DFT results

Calculations on a Re-for-vanadium substitution in divanadium nitride (V$_{2}$N) [P$\bar{3}$1m] (chemical potentials bounded by the elemental phases or spontaneous vacancy formation, competing compounds not considered) with PBEsol on r2SCAN geometries (remark: not checked against measurements) yield a solution energy of Re under V-rich conditions, relative to bulk Re of 1.71 eV and a solution energy of Re under N-rich conditions, relative to bulk Re of 0.03 eV.